monoclinic FeCuAg₂O₄ in P2/m, #10 by r2SCAN+U => density 6.85 g/cm³, energy above competing phases 20 meV/atom